Calculated properties

With HSE06-D3(BJ)//r²SCAN+rVV10 with a ωB97M-V cluster correction, we obtain for the reaction O-H* + BCl3 + H2O → O-BCl2* + HCl + H2O (first ligand exchange) on α-cristobalite SiO2(101) with a single-silanol density of 4.9 nm⁻² (computational cell spanning 1.63 nm^2) (remark: r2SCAN+rVV10 missed its lab check on barriers) an activation barrier (from an intermediate) of 0.55 eV, a transition-state energy (relative to the separated reactants) of -1.37 eV, a reverse barrier (from an intermediate) of 0.52 eV and an overall barrier (largest rise from any state to a later one, desorption included) of 1.19 eV. Calculations on the etch step (*Ge)(*GeH)2GeH + I(g) → (*Ge)(*GeH)2Ge• + HI(g) (I• taking H) on H-terminated Ge(110) (one H per surface Ge atom) (lateral cell size: 1.36 nm²) with r²SCAN+rVV10 (remark: this method missed its lab check on barriers; a barrierless path may exist; a lower path may exist; no saddle was found; semilocal DFT tends to lower or remove radicals' barriers) yield an activation barrier (from the adsorbed state) of 0.43 eV.